DFT results

We ran HSE06 on CoAuF6 (P-1) and found that its calculated band gap is 3.3 eV. When Na8Bi2Se (Immm) is calculated with HSE06, the calculated band gap is 0.3 eV. We ran HSE06 on rhombohedral Li3Pm3ZrSe8 (R-3m, no. 166) (remark: 4f levels left out) and found that its calculated band gap is 1.8 eV. We ran HSE06 on monoclinic MgFeSnF6 (C2, no. 5) and found that its calculated band gap is 3.7 eV.